DFT results

We ran r2SCAN+rVV10 on hexafluoroacetylacetone (enol) adsorbed on α-cristobalite SiO2(101) with 4.9 Si-CH3 per nm² (coverage 0.61 per nm², intact) and found that its net Bader charge on the adsorbate is -0.03 e and its vacuum level shift on adsorption is -0.06 eV.

When adsorbed MoOCl4 on a bare β-Mo2N (001) surface (coverage 0.69 per nm², intact) is calculated with r2SCAN+rVV10 (remark: the surface is metastable, as it has a lower form), the net Bader charge on the adsorbate is -1.61 e and the work function change on adsorption is 1.29 eV.

When Ru(EtCp)2 adsorbed on bare anatase TiO2(101) (coverage 0.52 per nm², intact) is calculated with r2SCAN+rVV10, the net Bader charge on the adsorbate is 0.07 e and the vacuum level shift on adsorption is -0.42 eV.

We ran r2SCAN+rVV10 on Al(OMe)3 adsorbed on hydroxylated α-Al2O3(0001), with 15.3 bridging OH per nm² (coverage 0.73 per nm², intact) and found that its net Bader charge on the adsorbate is 0.04 e and its vacuum level shift on adsorption is 0.19 eV.

We ran rev-vdW-DF2 on H2 adsorbed on the Mo(110) surface precovered with 7.1 × 10^14 F atoms/cm² (1.12 nm² cell) (remark: the layer rearranges into a higher form than its reference, and a lower one may exist) and found that its net Bader charge on the adsorbate is -0.09 e, its work function change on adsorption is -0.09 eV and its highest harmonic wavenumber of the adsorbate is 2709 cm-1.

We ran rev-vdW-DF2 on SiClF2 on the Mo/Si-terminated (110) surface of tetragonal MoSi2 and found that its net Bader charge on the adsorbate is -0.53 e, its work function change on adsorption (one adsorbate per 1.25 nm²) is 0.69 eV and its highest harmonic wavenumber of the adsorbate is 841 cm-1.

When H2O on the pristine TiO2-terminated (001) surface of tetragonal SrTiO3 (coverage 0.83 per nm², intact) is calculated with r2SCAN+rVV10 (remark: the real surface's reconstruction is left out), the net Bader charge on the adsorbate is 0.04 e and the vacuum level shift on adsorption is -0.12 eV.

We ran r2SCAN+rVV10 on CO2 adsorption complex on hydroxylated m-HfO2(-111) (2.3 terminal OH/nm², 2.3 bridging OH/nm², 2.3 H2O/nm²) (coverage 0.76 per nm², intact) and found that its net Bader charge on the adsorbate is -0.23 e and its vacuum level shift on adsorption is 0.41 eV.